AcFeH₆Na in P3m1, neutral H vacancy (site 2 of 2), 27-atom supercell, referenced to the pure elements by SevenNet-0 (machine-learned potential) => formation enthalpy 0.84 eV
S₅Sn₄Te₃ in Pm, neutral S-on-Te antisite (site 2 of 3), 24-atom supercell, referenced to the pure elements by SG4 (remark: doubtful: it includes the strain energy of another functional's geometry) => formation enthalpy -0.55 eV